crystal, space group, case, theory, mean outward shift of the defect site's first shell of neighbours [Å], largest shift of a host atom [Å]
CaPd₃Bi, Imma, "neutral Pd on the Bi site (Pd_Bi), 30-atom cell", DFT-r2SCAN, -0.019, 0.241